{"compound": "Tl2AsHS4", "space_group": "P1", "method": "r2SCAN+rVV10 shifted to the HSE06 gap", "calculated excess of the optical onset over the energy gap [eV]": 0.40, "direct absorption onset at α = 10 μm⁻¹ [eV]": 3.06, "α_dir(589 nm) [per μm]": 0.00, "limiting efficiency of a 0.5-micrometre-thick solar cell based on the direct absorption spectrum [%]": 6.7}
{"compound": "Na3Dy2BiTe6", "space_group": "C2/m", "method": "r2SCAN+rVV10 shifted to the HSE06 gap", "remark": "4f levels left out", "calculated excess of the optical onset over the energy gap [eV]": 0.29, "direct absorption onset at α = 10 μm⁻¹ [eV]": 2.88, "α_dir(589 nm) [per μm]": 0.00, "limiting efficiency of a 0.5-micrometre-thick solar cell based on the direct absorption spectrum [%]": 6.4}
{"compound": "SrCuScSeS2", "space_group": "Cmcm", "method": "r2SCAN shifted to the HSE06 gap", "calculated excess of the optical onset over the energy gap [eV]": 0.71, "direct absorption onset at α = 10 μm⁻¹ [eV]": 3.00, "α_dir(589 nm) [per μm]": 0.85, "limiting efficiency of a 0.5-micrometre-thick solar cell based on the direct absorption spectrum [%]": 14.7}
{"compound": "AgS2O6F2", "space_group": "P21/c", "method": "r2SCAN shifted to the HSE06 gap", "calculated excess of the optical onset over the energy gap [eV]": 0.34, "direct absorption onset at α = 10 μm⁻¹ [eV]": 2.49, "α_dir(589 nm) [per μm]": 0.00, "limiting efficiency of a 0.5-micrometre-thick solar cell based on the direct absorption spectrum [%]": 13.0}
{"compound": "Ag2CrTi2S6", "space_group": "C2/m", "method": "r2SCAN shifted to the HSE06 gap", "calculated excess of the optical onset over the energy gap [eV]": 0.52, "direct absorption onset at α = 10 μm⁻¹ [eV]": 1.84, "α_dir(589 nm) [per μm]": 17, "limiting efficiency of a 0.5-micrometre-thick solar cell based on the direct absorption spectrum [%]": 22.3}
{"compound": "KLuTe2", "space_group": "R-3m", "method": "r2SCAN+rVV10 shifted to the HSE06 gap", "calculated excess of the optical onset over the energy gap [eV]": 1.19, "direct absorption onset at α = 10 μm⁻¹ [eV]": 3.23, "α_dir(589 nm) [per μm]": 0.00, "limiting efficiency of a 0.5-micrometre-thick solar cell based on the direct absorption spectrum [%]": 1.7}
{"compound": "FrCr5S8", "space_group": "C2/m", "method": "r2SCAN shifted to the HSE06 gap", "calculated excess of the optical onset over the energy gap [eV]": 0.13, "direct absorption onset at α = 10 μm⁻¹ [eV]": 2.47, "α_dir(589 nm) [per μm]": 0.39, "limiting efficiency of a 0.5-micrometre-thick solar cell based on the direct absorption spectrum [%]": 18.1}
{"compound": "RbPuTe4", "space_group": "P4/nbm", "method": "r2SCAN+rVV10 shifted to the HSE06 gap", "calculated excess of the optical onset over the energy gap [eV]": 0.05, "direct absorption onset at α = 10 μm⁻¹ [eV]": 1.83, "α_dir(589 nm) [per μm]": 16, "limiting efficiency of a 0.5-micrometre-thick solar cell based on the direct absorption spectrum [%]": 31.7}
{"compound": "SrNiOsO6", "space_group": "P312", "method": "r2SCAN+U shifted to the HSE06 gap", "calculated excess of the optical onset over the energy gap [eV]": 0.04, "direct absorption onset at α = 10 μm⁻¹ [eV]": 1.79, "α_dir(589 nm) [per μm]": 15, "limiting efficiency of a 0.5-micrometre-thick solar cell based on the direct absorption spectrum [%]": 31.2}
{"compound": "RbAg2AsS4", "space_group": "I-42m", "method": "r2SCAN+rVV10 shifted to the HSE06 gap", "calculated excess of the optical onset over the energy gap [eV]": 1.04, "direct absorption onset at α = 10 μm⁻¹ [eV]": 2.87, "α_dir(589 nm) [per μm]": 0.00, "limiting efficiency of a 0.5-micrometre-thick solar cell based on the direct absorption spectrum [%]": 4.9}
{"compound": "Sr2GeSe4", "space_group": "P21/m", "method": "r2SCAN+rVV10 shifted to the HSE06 gap", "calculated excess of the optical onset over the energy gap [eV]": 0.12, "direct absorption onset at α = 10 μm⁻¹ [eV]": 3.44, "α_dir(589 nm) [per μm]": 0.00, "limiting efficiency of a 0.5-micrometre-thick solar cell based on the direct absorption spectrum [%]": 13.3}
{"compound": "CdInF3", "space_group": "C2/m", "method": "r2SCAN+rVV10 shifted to the HSE06 gap", "calculated excess of the optical onset over the energy gap [eV]": 0.78, "direct absorption onset at α = 10 μm⁻¹ [eV]": 2.86, "α_dir(589 nm) [per μm]": 0.00, "limiting efficiency of a 0.5-micrometre-thick solar cell based on the direct absorption spectrum [%]": 9.8}